First-principles data

[LDA] LaLiSb2O7 (space group I-4m2): mean atomic volume = 13.2 Å3/atom
[PET-OMAD-S (machine-learned potential)] NbTaSc2N4 (space group P3m1), P3m1 ordering, 30% unlike pairs: Hill shear modulus = 168.1 GPa, polycrystalline Young's modulus (Hill) = 412.5 GPa, frequency of the highest optical mode at Γ in the computed cell = 680.7 cm^-1, total energy with respect to the P-6m2 configuration with 40% unlike-atom pairs = 84.34 meV/atom